Simulation summary

According to r²SCAN, zinc-blende boron nitride has a B self-force constant (same in all directions) of 33.1 eV/Å².

At the GGA-PBEsol level, a boron dopant on a carbon site (B_C) in 3C-silicon carbide (space group F-43m) (charge state -1) shows a B self-force constant (same in all directions) of 25.6 eV/Å².

According to HSE, B on Zn's site in wurtzite ZnO (space group P63mc) (charge +1) has a B self-force constant along the softest principal axis of 21.7 eV/Å², a B self-force constant in the principal direction of intermediate stiffness of 21.7 eV/Å² and a maximum principal value of the onsite force-constant tensor Φ_ii of the boron atom of 22.0 eV/Å².

At the GGA-PBEsol level, an interstitial boron atom (B_i) in InP (indium phosphide) (charge state +1) shows a B self-force constant along the softest principal axis of 1.9 eV/Å², a B self-force constant in the principal direction of intermediate stiffness of 1.9 eV/Å² and a maximum principal value of the onsite force-constant tensor Φ_ii of the boron atom of 34.5 eV/Å².

According to r²SCAN, a boron dopant on an oxygen site (B_O) in MgO (magnesium oxide) (net charge +3, off-centre B in the optimised geometry, akin to an interstitial with an adjacent vacancy) has a B self-force constant along the softest principal axis of 23.8 eV/Å², a B self-force constant in the principal direction of intermediate stiffness of 25.2 eV/Å² and a maximum principal value of the onsite force-constant tensor Φ_ii of the boron atom of 25.2 eV/Å².

According to r²SCAN, B on Zn's site in ZnInGaO4 (space group R3m) (ordered model, charge +1) has a B self-force constant along the softest principal axis of 19.0 eV/Å², a B self-force constant in the principal direction of intermediate stiffness of 19.0 eV/Å² and a maximum principal value of the onsite force-constant tensor Φ_ii of the boron atom of 20.4 eV/Å².

At the r²SCAN level, a boron dopant on an aluminum site (B_Al) in AlAs (aluminum arsenide) (neutral charge state) shows a B self-force constant (same in all directions) of 9.5 eV/Å².